DFT results

trigonal LuI2 [No. 164] was studied in r²SCAN+rVV10, where its formation enthalpy equals -1.23 eV/atom. orthorhombic Ba3AuH5 [No. 63] was studied in r²SCAN, where its formation enthalpy equals -0.60 eV/atom. Within r²SCAN, tetragonal Zr2SnH3 [No. 129] is found to have a formation enthalpy of -0.48 eV/atom. Within vdW-DF-cx, RhTeI [P3m1] is found to have a formation enthalpy of -0.31 eV/atom. As measured, GeS (orthorhombic, Pnma) has a formation enthalpy of -69 kJ/mol. GeS [Cmc21] was studied in r²SCAN+D4, where its formation enthalpy equals -0.28 eV/atom. Within r²SCAN, rhombohedral SrSn3S4 [No. 146] is found to have a formation enthalpy of -0.97 eV/atom. Within r²SCAN+rVV10, tetragonal ThAlSiN [No. 129] is found to have a formation enthalpy of -1.06 eV/atom. Within vdW-DF3-opt2, monoclinic ordered Sn0.5Ge0.5S [No. 11] is found to have a formation enthalpy of -0.43 eV/atom.